Simulation summary

formula  symmetry  method  magnetic moment [μB/atom]
Ga₂Hf₂Sc  P4/mbm  r²SCAN  0.22
CrLi₃S₆U₂  P-1  r²SCAN  0.75
O₄₅S₈Ta₈  R-3  r²SCAN  0.03
Y3Sc2  C2/c  r²SCAN  0.67